With rev-vdW-DF2, we obtain for Mo(321) slab with a CHC adsorbate layer (cell cross-section 1.11 nm^2) (remark: a forced packing, past saturation) an average formation energy per adsorbate with respect to CH4 and H2 gases, 11.7 adsorbates/nm² of 2.55 eV.